First-principles data

Formula & Symmetry & Method & Result \\
\hline
Ce1 Cs1 K1 S3 & C2/c, no. 15 & r2SCAN+rVV10 & electron density-of-states effective mass 32 m₀; effective density of states in the conduction band at room temperature 4.5e+21 cm^-3; ΔE to next CB 0.00 eV; effective mass of holes 2.6 m₀; hole density-of-states effective mass 3.7 m₀; valence-band effective DOS at room temperature 1.8e+20 cm^-3 \\
C13H13BrN2O3 & P-1, no. 2 & r2SCAN+rVV10 & electron density-of-states effective mass 7.3 m₀; effective density of states in the conduction band at room temperature 4.9e+20 cm^-3; ΔE to next CB 0.01 eV; hole density-of-states effective mass 18 m₀; valence-band effective DOS at room temperature 1.9e+21 cm^-3; energy separation between the two highest valence bands 0.04 eV \\